Ga5N2PAs2 (space group R3m), cell parameters taken from Al5N2PAs2 by PBEsol => N(E) within ~0.2 eV of EF 0.085 states/eV per atom